AgPtCuAl5 (#99), +0.75% [001] uniaxial strain; SevenNet-l3i5 (machine-learned potential); strain energy 0.181 meV per atom; uniaxial stress (tension positive) 0.495 GPa
KRbU2O6 (#225), under uniaxial strain of +3% in the [111] direction, other dimensions fixed; MACE-MPA-0 (machine-learned potential); strain energy 8.531 meV per atom; uniaxial stress (tension positive) 5.463 GPa